Simulation summary

[r²SCAN on HSE06 geometries] monoclinic O2Zr (P21/c), Au at the Zr position (Au_{Zr}), charge 0, spin 1/2, about C1 symmetry, nucleus: Zr with 7 O at 2.06 to 2.25 Å, 4.77 Å from the atom with the most spin (remark: this charge is never the stable one): e²qQ/h (⁹¹Zr) = -31.9 MHz, Voronoi spin population of the atom = 0.001 electrons